TaHfCN (R3m) (on the lattice of TaNbCN) was studied in DFT-LDA, where its DOS within ~0.2 eV of E_F equals 0.280 states/eV per atom and its mean Fermi velocity ⟨v_F⟩ equals 8.081 10⁵ m/s.